Calculated properties

Formula & Symmetry & Theory & Result \\
\hline
ordered SrSe$_{0.5}$S$_{0.5}$ & R$\bar{3}$m & r2SCAN+rVV10 & density 4.13 g/cc; energy relative to the most stable decomposition products 6 meV atom⁻¹; cohesive energy (E$_{coh}$) 4.85 eV/atom \\
POBr$_{3}$ & Pnma & HSE06+D3 & theoretical bandgap 4.54 eV \\
Bi$_{2}$Ge$_{2}$S$_{5}$ & P$\bar{3}$m1 & r2SCAN+rVV10 & formation energy per atom -0.30 eV/atom \\
CaAg$_{6}$Ge$_{2}$ & P4/mmm & r2SCAN+rVV10 & magnetic moment per atom 0.00 Bohr magnetons per atom \\